We ran HSE06 ΔSCF on r2SCAN+rVV10 geometries on a Cu atom (in C5HCuF6O2; bonded to 2 O, and to O of the surface) of the adsorbed product of the step O-H* + Cu(hfac)2 → O-Cu(hfac)* + Hhfac on (101) surface of α-cristobalite SiO2 with a single-silanol density of 4.9 nm⁻² (surface coverage 0.61 nm⁻²) (remark: its lab check passed, but had no case like this; its calibration, in a metal, may not carry over; the product may have lower forms; less sure, as electrons probably drifted into a level that the hole pulls down; about the mean of a spin-split line; functionals disagree widely; less sure for a transition metal in a compound) and found that its BE(Cu 2p3/2) relative to E_vac of the surface prior to adsorption (single-line experimental calibration) is 940.43 eV.